Simulation summary

Compound & Space group & Method & Energy of mixing ΔE_mix (reference states: HfGeO4 and ZrGeO4, both in space group I41/a) [meV/atom] \\
\hline
HfZrGe2O8 & I-4 & DFT-PBEsol & 0.362 \\